r2SCAN meta-GGA gives Ir-193 Mossbauer data on IrPtGe2 [#11] an isomeric shift of iridium referred to Ir metal of -0.78 mm/s.